Relaxed structures from a DFT study of the reaction Ca* + WCl6(g) → [1 W in Ca's place, with 4 Cl adsorbed]* + CaCl2(g) at a top Ca atom (originally bonded to 5 O) on bare CaO(100)

They can include metastable forms and reference structures, such as a clean host or a free molecule. Learned potentials proposed many of the starting structures, and made any amorphous part.

A slab (Ca47Cl4O48W), relaxed in r2SCAN+rVV10 with the first 24 atoms held:
100
Lattice="12.1866 0 0 4.6871 11.2492 0 0 0 27.5" pbc="T T F"
O 0 0.001 6.023
Ca 9.844 0.47 6
O 7.499 0.938 6.024
Ca 5.157 1.407 6
O 2.812 1.876 6.024
Ca 12.656 2.345 6
O 10.311 2.813 6.023
Ca 7.969 3.282 6
O 5.623 3.75 6.023
Ca 3.282 4.218 6.001
O 13.123 4.688 6.023
Ca 10.781 5.157 6.001
O 8.436 5.625 6.024
Ca 6.093 6.094 6
O 3.749 6.563 6.024
Ca 13.593 7.032 6
O 11.249 7.5 6.023
Ca 8.906 7.969 6
O 6.562 8.437 6.024
Ca 4.219 8.906 6.001
O 14.061 9.375 6.024
Ca 11.718 9.844 6
O 9.374 10.313 6.023
Ca 7.031 10.781 6
O 5.162 1.401 8.341
O 12.656 2.35 8.334
O 10.765 5.166 8.343
Ca 8.437 5.626 8.321
O 6.112 6.087 8.344
O 8.904 7.952 8.347
O 4.212 8.9 8.333
Ca 12.181 0.004 8.374
O 9.835 0.473 8.35
Ca 7.502 0.927 8.371
Ca 2.807 1.872 8.382
Ca 10.321 2.797 8.361
O 7.974 3.303 8.356
Ca 5.613 3.739 8.365
O 3.286 4.221 8.355
Ca 13.148 4.678 8.368
Ca 3.735 6.562 8.365
O 13.594 7.027 8.352
Ca 11.266 7.51 8.365
Ca 6.546 8.45 8.36
Ca 14.064 9.384 8.381
O 11.71 9.847 8.355
Ca 9.371 10.33 8.362
O 7.033 10.775 8.352
O 10.299 2.848 10.74
Ca 7.971 3.235 10.715
Ca 10.846 5.131 10.679
Ca 6.033 6.094 10.691
Ca 8.896 8.024 10.687
O 6.558 8.409 10.747
O 12.181 0.002 10.757
Ca 9.844 0.508 10.811
O 7.502 0.956 10.807
Ca 5.162 1.431 10.768
O 2.813 1.865 10.771
Ca 12.643 2.346 10.769
O 5.664 3.755 10.755
Ca 3.316 4.208 10.814
O 13.124 4.69 10.795
O 3.763 6.548 10.793
Ca 13.6 7.018 10.782
O 11.241 7.493 10.773
Ca 4.213 8.906 10.751
O 14.038 9.383 10.781
Ca 11.722 9.838 10.777
O 9.365 10.289 10.79
Ca 7.004 10.76 10.783
O 8.447 5.672 10.907
O 8.128 3.812 12.92
O 10.328 5.318 12.863
W 8.451 5.667 12.926
O 6.58 5.992 12.883
O 8.817 7.595 12.94
O 5.109 1.357 13.018
O 12.674 2.298 13.013
O 4.168 8.946 12.986
Ca 12.17 0.004 13.142
O 9.815 0.512 13.121
Ca 2.809 1.842 13.148
O 3.36 4.207 13.129
O 13.554 7.011 13.09
O 11.648 9.773 13.111
Ca 9.351 10.378 13.135
O 7.044 10.696 13.115
Ca 11.291 7.466 13.2
Ca 14.08 9.381 13.152
Ca 7.462 0.797 13.295
Ca 13.262 4.603 13.29
Ca 3.639 6.607 13.289
Ca 6.431 8.406 13.339
Ca 5.659 3.68 13.444
Ca 10.382 2.85 13.457
Cl 8.493 5.747 15.265
Cl 7.097 2.321 15.423
Cl 11.758 4.276 15.435
Cl 5.135 7.07 15.428

A slab (Ca47Cl4O48W), relaxed in r2SCAN+rVV10 with the first 24 atoms held:
100
Lattice="12.1866 0 0 4.6871 11.2492 0 0 0 27.5" pbc="T T F"
O 0 0.001 6.023
Ca 9.844 0.47 6
O 7.499 0.938 6.024
Ca 5.157 1.407 6
O 2.812 1.876 6.024
Ca 12.656 2.345 6
O 10.311 2.813 6.023
Ca 7.969 3.282 6
O 5.623 3.75 6.023
Ca 3.282 4.218 6.001
O 13.123 4.688 6.023
Ca 10.781 5.157 6.001
O 8.436 5.625 6.024
Ca 6.093 6.094 6
O 3.749 6.563 6.024
Ca 13.593 7.032 6
O 11.249 7.5 6.023
Ca 8.906 7.969 6
O 6.562 8.437 6.024
Ca 4.219 8.906 6.001
O 14.061 9.375 6.024
Ca 11.718 9.844 6
O 9.374 10.313 6.023
Ca 7.031 10.781 6
O 9.84 0.467 8.35
O 7.969 3.299 8.348
O 3.278 4.223 8.347
O 10.763 5.161 8.342
Ca 8.437 5.625 8.288
O 6.106 6.096 8.343
O 8.898 7.957 8.347
O 11.716 9.849 8.348
Ca 12.185 0.003 8.387
Ca 7.5 0.908 8.368
O 5.163 1.403 8.356
Ca 2.806 1.87 8.394
O 12.659 2.347 8.353
Ca 10.325 2.794 8.362
Ca 5.606 3.733 8.362
Ca 13.15 4.676 8.366
Ca 3.711 6.572 8.362
O 13.593 7.024 8.351
Ca 11.272 7.512 8.36
Ca 6.549 8.459 8.367
O 4.22 8.899 8.356
Ca 14.066 9.379 8.393
Ca 9.384 10.349 8.365
O 7.04 10.777 8.355
O 10.28 2.859 10.709
Ca 7.946 3.153 10.678
O 5.658 3.776 10.719
Ca 10.903 5.13 10.67
Ca 5.945 6.109 10.654
O 11.211 7.474 10.702
Ca 8.954 8.107 10.661
Ca 9.858 0.498 10.816
O 7.507 0.941 10.81
Ca 5.171 1.434 10.835
O 2.815 1.864 10.797
Ca 12.62 2.344 10.822
Ca 3.296 4.201 10.799
O 13.117 4.683 10.807
O 8.419 5.634 10.768
O 3.738 6.557 10.801
Ca 13.559 7.032 10.831
O 6.585 8.41 10.773
Ca 4.22 8.906 10.801
O 14.072 9.367 10.793
Ca 11.73 9.816 10.817
O 9.388 10.319 10.811
Ca 7.032 10.78 10.801
O 4.694 11.245 10.787
W 8.411 5.647 12.606
O 8.022 3.844 12.897
O 10.225 5.295 12.865
O 6.584 6.041 12.861
O 8.769 7.475 12.876
O 9.88 0.461 13.084
O 5.198 1.453 13.145
O 12.644 2.328 13.109
O 3.308 4.174 13.064
O 13.551 7.021 13.135
O 4.264 8.859 13.102
O 11.753 9.802 13.087
O 7.064 10.732 13.101
Ca 12.178 0.006 13.172
Ca 2.814 1.859 13.174
Ca 14.071 9.367 13.173
Ca 7.534 0.797 13.329
Ca 13.26 4.622 13.305
Ca 3.633 6.578 13.321
Ca 6.559 8.459 13.292
Ca 9.424 10.431 13.322
Ca 5.597 3.78 13.532
Ca 10.321 2.829 13.644
Ca 11.238 7.489 13.611
Cl 8.24 2.254 15.435
Cl 11.637 4.82 15.387
Cl 5.034 5.76 15.434
Cl 9.576 8.83 15.441

A slab (Ca47Cl4O48W), relaxed in r2SCAN+rVV10 with the first 24 atoms held:
100
Lattice="12.1866 0 0 4.6871 11.2492 0 0 0 27.5" pbc="T T F"
O 0 0.001 6.023
Ca 9.844 0.47 6
O 7.499 0.938 6.024
Ca 5.157 1.407 6
O 2.812 1.876 6.024
Ca 12.656 2.345 6
O 10.311 2.813 6.023
Ca 7.969 3.282 6
O 5.623 3.75 6.023
Ca 3.282 4.218 6.001
O 13.123 4.688 6.023
Ca 10.781 5.157 6.001
O 8.436 5.625 6.024
Ca 6.093 6.094 6
O 3.749 6.563 6.024
Ca 13.593 7.032 6
O 11.249 7.5 6.023
Ca 8.906 7.969 6
O 6.562 8.437 6.024
Ca 4.219 8.906 6.001
O 14.061 9.375 6.024
Ca 11.718 9.844 6
O 9.374 10.313 6.023
Ca 7.031 10.781 6
O 9.837 0.473 8.335
O 12.657 2.352 8.35
O 10.763 5.162 8.344
Ca 8.439 5.629 8.322
O 6.113 6.085 8.338
O 13.594 7.024 8.336
O 4.219 8.905 8.33
Ca 12.188 0.009 8.375
Ca 7.5 0.919 8.371
O 5.159 1.404 8.358
Ca 2.802 1.872 8.392
Ca 10.324 2.799 8.36
O 7.967 3.303 8.352
Ca 5.61 3.738 8.365
O 3.284 4.218 8.356
Ca 13.14 4.678 8.368
Ca 3.734 6.566 8.358
Ca 11.264 7.507 8.366
O 8.904 7.955 8.353
Ca 6.554 8.455 8.36
Ca 14.063 9.381 8.371
O 11.707 9.845 8.355
Ca 9.375 10.327 8.369
O 7.039 10.78 8.355
O 10.287 2.84 10.733
Ca 7.974 3.227 10.695
Ca 10.836 5.135 10.693
Ca 6.035 6.115 10.672
Ca 8.916 8.018 10.708
O 6.571 8.419 10.745
Ca 4.218 8.91 10.741
O 14.045 9.382 10.748
O 0.014 0.018 10.76
Ca 9.847 0.491 10.771
O 7.496 0.949 10.802
Ca 5.168 1.419 10.785
O 2.812 1.869 10.808
Ca 12.623 2.358 10.814
O 5.647 3.752 10.784
Ca 3.294 4.223 10.796
O 13.117 4.686 10.801
O 3.774 6.552 10.766
Ca 13.595 7.027 10.762
O 11.234 7.474 10.757
Ca 11.727 9.806 10.794
O 9.374 10.298 10.818
Ca 7.01 10.76 10.793
O 8.433 5.671 10.902
O 8.037 3.796 12.888
O 10.272 5.248 12.873
W 8.423 5.654 12.925
O 6.541 6.006 12.864
O 9.86 0.462 13.022
O 13.623 7.057 13.007
O 8.808 7.561 12.966
O 4.199 8.956 12.972
Ca 12.16 0.003 13.141
O 5.177 1.402 13.098
O 12.635 2.367 13.125
O 3.365 4.215 13.109
Ca 14.097 9.37 13.134
O 11.656 9.761 13.129
O 7.071 10.725 13.127
Ca 2.81 1.857 13.165
Ca 9.38 10.384 13.153
Ca 7.512 0.773 13.283
Ca 5.641 3.735 13.269
Ca 13.272 4.649 13.287
Ca 3.661 6.63 13.279
Ca 6.439 8.414 13.344
Ca 11.35 7.399 13.358
Ca 10.251 2.781 13.478
Cl 8.399 5.652 15.26
Cl 8.309 2.075 15.427
Cl 11.974 5.541 15.401
Cl 5.138 7.126 15.44

A slab (Ca47Cl4O48W), relaxed in r2SCAN+rVV10 with the first 24 atoms held:
100
Lattice="12.1866 0 0 4.6871 11.2492 0 0 0 27.5" pbc="T T F"
O 0 0.001 6.023
Ca 9.844 0.47 6
O 7.499 0.938 6.024
Ca 5.157 1.407 6
O 2.812 1.876 6.024
Ca 12.656 2.345 6
O 10.311 2.813 6.023
Ca 7.969 3.282 6
O 5.623 3.75 6.023
Ca 3.282 4.218 6.001
O 13.123 4.688 6.023
Ca 10.781 5.157 6.001
O 8.436 5.625 6.024
Ca 6.093 6.094 6
O 3.749 6.563 6.024
Ca 13.593 7.032 6
O 11.249 7.5 6.023
Ca 8.906 7.969 6
O 6.562 8.437 6.024
Ca 4.219 8.906 6.001
O 14.061 9.375 6.024
Ca 11.718 9.844 6
O 9.374 10.313 6.023
Ca 7.031 10.781 6
O 9.844 0.468 8.341
O 12.662 2.35 8.348
O 7.964 3.303 8.343
Ca 8.436 5.625 8.319
O 6.104 6.091 8.344
O 8.896 7.952 8.34
O 11.718 9.846 8.342
O 7.039 10.781 8.347
Ca 12.187 0.008 8.378
Ca 7.508 0.917 8.368
O 5.162 1.405 8.35
Ca 2.805 1.873 8.383
Ca 10.325 2.801 8.357
Ca 5.612 3.734 8.363
O 3.279 4.224 8.36
Ca 13.129 4.681 8.375
O 10.759 5.164 8.354
Ca 3.722 6.569 8.365
O 13.594 7.022 8.352
Ca 11.266 7.505 8.359
Ca 6.554 8.458 8.36
O 4.222 8.899 8.351
Ca 14.066 9.38 8.383
Ca 9.384 10.328 8.361
O 10.295 2.856 10.692
Ca 7.988 3.216 10.688
Ca 10.82 5.143 10.724
Ca 6.025 6.107 10.67
O 11.218 7.473 10.718
Ca 8.942 8.028 10.679
Ca 9.856 0.509 10.797
O 7.517 0.954 10.788
Ca 5.183 1.395 10.78
O 2.822 1.88 10.791
Ca 12.612 2.355 10.813
O 5.637 3.754 10.771
Ca 3.283 4.2 10.776
O 13.105 4.69 10.82
O 3.75 6.555 10.8
Ca 13.537 7.034 10.807
O 6.572 8.432 10.764
Ca 4.221 8.923 10.766
O 14.081 9.363 10.775
Ca 11.729 9.813 10.789
O 9.387 10.297 10.786
Ca 7.045 10.788 10.771
O 4.703 11.246 10.773
O 8.373 5.643 10.903
O 8.003 3.786 12.879
O 10.203 5.296 12.923
W 8.369 5.65 12.912
O 6.429 6.034 12.918
O 8.737 7.519 12.87
O 11.778 9.795 13.044
Ca 12.187 0.021 13.147
O 9.905 0.446 13.057
O 5.205 1.431 13.083
O 12.681 2.325 13.097
O 3.38 4.239 13.112
Ca 3.682 6.591 13.136
O 13.604 7.015 13.114
O 4.283 8.838 13.099
Ca 14.083 9.371 13.149
O 7.077 10.756 13.075
Ca 2.82 1.843 13.157
Ca 5.645 3.693 13.205
Ca 6.587 8.492 13.185
Ca 7.56 0.792 13.29
Ca 13.278 4.631 13.278
Ca 9.44 10.418 13.277
Ca 11.231 7.519 13.578
Ca 10.316 2.842 13.693
Cl 8.231 5.68 15.261
Cl 11.759 4.725 15.408
Cl 8.329 2.068 15.472
Cl 9.739 8.948 15.455
